Formula  Symmetry  Case  Method  Result
TaPd2Zn  -  slab model of the (110) surface, about 8 Å thick, with Pt for the outermost Pd  PBEsol  mean distance to the nearest neighbour 2.672 Å; height between the outermost atoms 6.311 Å; distance from a replaced site to the nearest atom of the rest of the film 2.653 Å
CdZn5S5Se  Cm  neutral Se-on-S antisite (site 4 of 5), 36-atom cell, from the pure elements  PET-MAD-S 1.6 (machine-learned potential)  formation energy 0.25 eV